Simulation summary

## Bi2TeO6 (#41)
DFT (PBEsol) results
optical transition energy (median): 6.433 eV

## AgAlSe2 (P-4m2), +3% biaxial strain in the (001) plane
TASK results
optical transition energy (median): 7.139 eV

## Pd2Se3 (Cmcm)
TASK results
optical transition energy (median): 2.925 eV

## delafossite AgAlO2 (R-3m), +1.5% uniaxial strain along [11-20]
SCAN results
optical transition energy (median): 5.295 eV
strain energy per atom: 2.076 meV atom⁻¹
uniaxial stress (+ tensile, − compressive): 4.225 GPa

## stibnite Sb2S3
r2SCAN+D3(BJ) results
optical transition energy (median): 3.422 eV

## Pb2ZrCaO6 (#216)
HSE06+BSE results
optical transition energy (median): 6.311 eV

## TiCa2O4 (#139)
DFT (PBEsol) results
optical transition energy (median): 6.668 eV

## Cu2PbSiTe4 (#23), same cell size and shape as BaCu2SiTe4
DFT (PBEsol) results
optical transition energy (median): 2.198 eV

## HfSn2PtS8 (P3m1), +3.6% biaxial strain in the (0001) plane, other dimensions held
rev-vdW-DF2 results
optical transition energy (median): 3.701 eV
strain energy per atom: 28.30 meV atom⁻¹
average in-plane stress (tensile positive): 5.458 GPa

## Na2TaVS4 (P-62m)
r2SCAN meta-GGA results
remark: doubtful: two programs disagree under PBEsol
optical transition energy (median): 2.748 eV

## AlLaO3 (#221), same cell size and shape as LaGaO3
r2SCAN meta-GGA results
optical transition energy (median): 8.820 eV

## cubic perovskite NbKO3, +3% [001] uniaxial strain
r2SCAN meta-GGA results
optical transition energy (median): 5.327 eV
strain energy per atom: 12.46 meV atom⁻¹
uniaxial stress (+ tensile, − compressive): 10.30 GPa

## RuO4 (C2/c), +0.75% uniaxial strain along [100]
rev-vdW-DF2 results
optical transition energy (median): 4.316 eV
strain energy per atom: -0.037 meV atom⁻¹
uniaxial stress (+ tensile, − compressive): 0.160 GPa

## chalcopyrite AlCuS2 (#122), (110)-plane biaxial strain: -2%
DFT (PBEsol) results
optical transition energy (median): 5.941 eV
strain energy per atom: 7.341 meV atom⁻¹
average in-plane stress (tensile positive): -3.163 GPa

## BiSeCl (P21/m)
HSE06+BSE results
optical transition energy (median): 3.935 eV

## InSiTe3 (P-31m), +4.5% shear strain between [11-20] and [1-100]
r2SCAN meta-GGA results
optical transition energy (median): 3.595 eV

## AgKC2 (#131)
DFT (PBEsol) results
optical transition energy (median): 4.922 eV

## TaLu2LaO7 (#63), +1.5% biaxial (001) strain at constant perpendicular cell length
r2SCAN meta-GGA results
optical transition energy (median): 8.968 eV
strain energy per atom: 6.331 meV atom⁻¹
average in-plane stress (tensile positive): 5.619 GPa

## RhSnS (P21/c)
r2SCAN meta-GGA results
optical transition energy (median): 2.376 eV

## BiAsO4 (#141)
r2SCAN meta-GGA results
optical transition energy (median): 7.710 eV

## wurtzite-derived Mg2PN3, +1.5% [001] uniaxial strain
DFT (PBEsol) results
optical transition energy (median): 8.726 eV
strain energy per atom: 1.007 meV atom⁻¹
uniaxial stress (+ tensile, − compressive): 2.156 GPa

## CHN (#107), at 2 GPa
rev-vdW-DF2 results
optical transition energy (median): 8.494 eV

## orthorhombic ZnSiN2
r2SCAN meta-GGA results
optical transition energy (median): 9.505 eV

## NbCuO3 (#14), (001)-plane biaxial strain: +1%
HLE16 results
optical transition energy (median): 3.417 eV

## RbICl6 (#166)
DFT-LDA results
optical transition energy (median): 3.786 eV

## WInN3 (#26), (001)-plane biaxial strain: +3%
AK13 results
optical transition energy (median): 4.074 eV

## HgPb4O5 (#87)
DFT (PBEsol) results
optical transition energy (median): 3.254 eV

## Mg2PbCl6 (#162)
DFT (PBEsol) results
optical transition energy (median): 8.491 eV

## InNa5F8 (#166), initial symmetry C2/m
r2SCAN meta-GGA results
optical transition energy (median): 14.21 eV
energy per atom referenced to the R-3m structure: 0.00 meV atom⁻¹

## Be2MgS3 (#9)
optB86b-vdW results
optical transition energy (median): 7.086 eV

## Pb2HfSnO6 (P4/mmm)
TASK results
optical transition energy (median): 7.842 eV

## HfZr3O8 (I-42m)
MN15-L results
optical transition energy (median): 9.174 eV